Calculated properties

## ordered Sr₀.₅Ca₂.₅CdO₄ (space group Cmmm, No. 65)
DFT (r2SCAN) results
modulus of elasticity in shear: 70 GPa
Young modulus: 176 GPa

## SnFe₁₃Y₆ (space group I4/mcm, No. 140)
DFT (r2SCAN) results
modulus of elasticity in shear: 46 GPa
Young modulus: 116 GPa

## Pr2SeS2 (space group Pnma)
r²SCAN+rVV10 results
modulus of elasticity in shear: 40 GPa
Young modulus: 102 GPa

## MoIn₂O₆ (space group P321, No. 150)
DFT (r2SCAN) results
modulus of elasticity in shear: 59 GPa
Young modulus: 159 GPa

## Zr15Co13Bi15 (space group R3m)
DFT (r2SCAN) results
modulus of elasticity in shear: 65 GPa
Young modulus: 167 GPa

## BeCd₅K₁₂Te₁₁ (space group P1, No. 1)
r²SCAN+rVV10 results
modulus of elasticity in shear: 7 GPa
Young modulus: 18 GPa

## RuAl₃O₆ (space group R3, No. 146)
DFT (r2SCAN) results
modulus of elasticity in shear: 64 GPa
Young modulus: 176 GPa

## YFe2Si3 (space group P-3m1)
DFT (r2SCAN) results
modulus of elasticity in shear: 84 GPa
Young modulus: 208 GPa

## scandium fluoride (space group Pnma, No. 62)
DFT (r2SCAN) results
modulus of elasticity in shear: 56 GPa
Young modulus: 140 GPa

## Mo₂ZnO₄ (space group P2, No. 3)
r²SCAN+U results
modulus of elasticity in shear: 43 GPa
Young modulus: 115 GPa

## Ru₂Mo₂Ti₂Sc (space group R-3m, No. 166)
DFT (r2SCAN) results
modulus of elasticity in shear: 100 GPa
Young modulus: 258 GPa

## ZnBe₃CuSc (space group P-6m2, No. 187)
DFT (r2SCAN) results
modulus of elasticity in shear: 88 GPa
Young modulus: 210 GPa

## CaSc4O6 (space group C2/m)
DFT (r2SCAN) results
modulus of elasticity in shear: 96 GPa
Young modulus: 243 GPa

## W₈AlY₇O₃₂ (space group Fmm2, No. 42)
r²SCAN+U results
modulus of elasticity in shear: 73 GPa
Young modulus: 189 GPa

## Y2O2(O2) (space group C2/m)
r²SCAN+rVV10 results
modulus of elasticity in shear: 42 GPa
Young modulus: 114 GPa

## CuNbF8 (space group P2/c)
DFT (r2SCAN) results
modulus of elasticity in shear: 13 GPa
Young modulus: 32 GPa

## Nb₅LiO₈ (space group P2₁/c, No. 14)
DFT (r2SCAN) results
modulus of elasticity in shear: 49 GPa
Young modulus: 130 GPa

## BaSr3Ti2Ge2O12 (space group P4/mmm)
DFT (r2SCAN) results
modulus of elasticity in shear: 125 GPa
Young modulus: 307 GPa

## GdCuHg30Se8S24 (space group Cm)
r²SCAN+rVV10 results
modulus of elasticity in shear: 12 GPa
Young modulus: 33 GPa

## RbAcS2 (space group R-3m)
r²SCAN+rVV10 results
modulus of elasticity in shear: 22 GPa
Young modulus: 56 GPa

## zinc iodate (space group Pa-3, No. 205)
DFT (r2SCAN) results
modulus of elasticity in shear: 26 GPa
Young modulus: 65 GPa

## gallium arsenate (space group Pnma, No. 62)
r²SCAN+rVV10 results
modulus of elasticity in shear: 61 GPa
Young modulus: 154 GPa

## ordered LiIn₀.₅Ga₀.₅SiTeSe₃ (space group P1, No. 1)
r²SCAN+rVV10 results
modulus of elasticity in shear: 17 GPa
Young modulus: 42 GPa

## scheelite-type thallium perrhenate
DFT (r2SCAN) results
modulus of elasticity in shear: 8 GPa
Young modulus: 22 GPa